Zn₂ZrF₈ (C2/m) by DFT-PBEsol => lowest ω_opt(Γ) (< 0 if imaginary) 76.64 cm⁻¹, ⟨ε_∞⟩ 2.541, static refractive index n(0) averaged over directions 1.594
Hf2Mn3Fe (P63/mmc) by DFT-PBEsol => lowest ω_opt(Γ) (< 0 if imaginary) 76.74 cm⁻¹
Ti₄InSbN₂ (P6̄m2) by MACE-MPA-0 (machine-learned potential) => lowest ω_opt(Γ) (< 0 if imaginary) 66.70 cm⁻¹
Ru₃Ir₂Ni (P3m1) by DFT-PBEsol => lowest ω_opt(Γ) (< 0 if imaginary) 71.03 cm⁻¹
Ta₃Ru₄Al (R3̄m) by MACE-MPA-0 (machine-learned potential) => lowest ω_opt(Γ) (< 0 if imaginary) 85.18 cm⁻¹
ScInO (R-3m) by DFT-PBEsol => lowest ω_opt(Γ) (< 0 if imaginary) 40.67 cm⁻¹
Cd₂Zn₃S₂Se₃ (R3m) by Stillinger-Weber (force field) => lowest ω_opt(Γ) (< 0 if imaginary) 46.78 cm⁻¹
LuTlPo₂ (R3̄m) by DFT-PBEsol => lowest ω_opt(Γ) (< 0 if imaginary) 42.79 cm⁻¹
SrCa₂Cu₉ (C2/m) by DFT-PBEsol (remark: doubtful: it relaxed to a cell whose proportions differ from the given one's by over 8%) => lowest ω_opt(Γ) (< 0 if imaginary) 86.73 cm⁻¹
Mn₂FeAs (F4̄3m) by DFT-PBEsol => lowest ω_opt(Γ) (< 0 if imaginary) 220.1 cm⁻¹
InAl3P3Sb (R3m) by DFT-PBEsol => lowest ω_opt(Γ) (< 0 if imaginary) 44.79 cm⁻¹
Ni₇Ge₂Si (I4/mmm) by DFT-PBEsol => lowest ω_opt(Γ) (< 0 if imaginary) 116.0 cm⁻¹